Simulation summary

Compound, System, Functional, Remark, T_min of the ALD window (scan range 50–400 °C) [°C]
[RhCl(CO)₂]2 + NH₃ thermal ALD of Rh on an Rh(100) substrate, "doses: 10 Pa for 2 s then 100 Pa for 10 s, with 5 s purges", a mean-field microkinetic model on rev-vdW-DF2 (worse than guessing on published processes), "this model missed its lab check; depends on steps whose barriers are unknown; the model has no sink for the precursor's carbon, so any that stays limits growth; saturation is unsure, as dense layers rebuild the surface; rests on which adsorbates are assumed to crowd each other", 175
"TiSi₂ thermal ALD using Ti(C₆H₆)₂ first, SiH₄ second and H₂ third, on the Si/Ti-terminated C54-TiSi₂(131) substrate (a < b < c)", "doses: 10 Pa for 2 s then 100 Pa for 10 s then 100 Pa for 10 s, with 5 s purges", a mean-field microkinetic model on rev-vdW-DF2 (worse than guessing on published processes), "this model missed its lab check; the model has no sink for the precursor's carbon, so any that stays limits growth; saturation is unsure, as dense layers rebuild the surface; rests on which adsorbates are assumed to crowd each other; the precursor may go on decomposing, so the real window may end far lower; the film may be impure", 350
"thermal ALD of Ir on Ir(100) from Ir(MeCp)(chd), then N2H4", "doses: 10 Pa for 2 s then 100 Pa for 10 s, with 5 s purges, chd: 1,3-cyclohexadiene", a mean-field microkinetic model on RPBE//rev-vdW-DF2 (worse than guessing on published processes), "this model missed its lab check; the precursor already loosens a ligand as it lands; the model has no sink for the precursor's carbon, so any that stays limits growth; near this end, the cycles swing, perhaps falsely, and their mean is taken", 325